DFT results

[r²SCAN] Hf₄MnN₂ (Cmcm, No. 63): mean Bader charge (Hf) = 1.43 e, mean Bader charge (Mn) = -1.80 e, mean Bader charge (N) = -1.96 e